DFT results

[PET-OMAD-S (machine-learned potential)] NaLiMg₄In₂Se₈ in Pm, monoclinic: volume = 27.1 Å³ per atom
[PET-OMat-S (machine-learned potential)] NbW₄ in C2/m, monoclinic, (110) slab, film 12.7 angstroms in thickness: surface energy = 3.35 J/m²
[rMS-RPBEl] Ga3AlN2As2 in Pm, neutral Al vacancy, 32-atom cell: density of states within about 0.4 eV of the Fermi level = 0.141 states/eV per atom
[r2SCAN+rVV10] Mn₄SnO₈ in C2/m, monoclinic (remark: not the ground state): largest spin moment on one atom = 3.530 μB
[HSE06 hybrid DFT] Y₃CuAl₃Ge₂ in P31m, trigonal, neutral aluminum on the germanium site (AlGe), 27-atom supercell: density of states within about 0.4 eV of the Fermi level = 0.336 states/eV per atom
[r2SCAN meta-GGA] Ga5Ge in Cmmm, (010) surface, 11.9 Å film: surface energy = 0.57 J/m²
[DFT-LDA] h-GaTe: theoretical gap between filled and empty levels = 0.168 eV
[HSE06 hybrid DFT] BaPt₂Zn₄ in P4₂/mnm, tetragonal, palladium-on-platinum substitution (PdPt), 1 in every 8 substituted: substitution energy = 0.26 eV
[HSE06 hybrid DFT] Cs₄Co₂Se₃SF₂ in Cm, monoclinic: mean distance from S to its 3 nearest neighbours = 2.411 Å, mean distance from Se to its 3 nearest neighbours = 2.477 Å
[HSE06 hybrid DFT] NaAg₃S₂ in Fd3̄m, cubic: theoretical widest gap near the Fermi level = 1.820 eV, theoretical gap between filled and empty levels = 1.820 eV
[r2SCAN meta-GGA] Sc₄Ni₃PtCu₄Sn₄ in P4̄3m, cubic: density = 8.338 g/cm³, mean distance to the nearest neighbour = 2.719 Å, lattice constant a = 6.341 Å, mean distance from Pt to its 8 nearest neighbours = 2.791 Å, mean distance from Ni to its 8 nearest neighbours = 2.731 Å
[DFT (PBEsol)] RbWCl₆ in R3̄m, rhombohedral: density of states within about 0.2 eV of the Fermi level = 1.259 states/eV per atom, shear modulus (Hill average) = 4.66 GPa, Young's modulus (Hill average) = 12.22 GPa, elastic constant C11 = 14.05 GPa, elastic constant C12 = 8.03 GPa, elastic constant C13 = 6.89 GPa